Computed values

PBEsol gives YGaCO [#166] an E_form of -1.40 eV per atom.
r2SCAN gives KTlS₃ [#36] (+1.12% shear, axes [001] and [010]) (remark: without LO-TO splitting) a highest-frequency Γ mode without LO–TO splitting of 460 cm⁻¹.
r2SCAN gives Cs₂LaBiTe₄ [#10] a volume of 42.8 Å^3/atom.
PBEsol predicts that ScZrMo₄ [#216] has a volume of 17.7 Å^3/atom.
LDA predicts that CaZrIr₂ [#123] (-3% biaxial strain parallel to (001)) has a DOS near E_F (about ±0.2 eV) of 0.358 states/eV per atom.
PBEsol predicts that SnSi₄Ge₂C [#8] (-4.5% biaxial strain parallel to (001)) (remark: doubtful) has an E(ε) − E(0) of 37.88 meV/atom.
r2SCAN predicts that RbBr3 [P-1] (remark: without LO-TO splitting) has a highest-frequency Γ mode without LO–TO splitting of 165 cm⁻¹.
r2SCAN+rVV10 predicts that rhombohedral LaFeO₃ [#167] (-1.2% biaxial strain parallel to (0001)) has a total magnetic moment per atom of 0.93 Bohr magnetons per atom. In the lab, unstrained LaFeO3 (orthorhombic perovskite, Pnma) shows a saturation moment per atom of 0.0088 μB (single crystal, in a saturating field, weak ferromagnetic moment of canted antiferromagnet, bulk).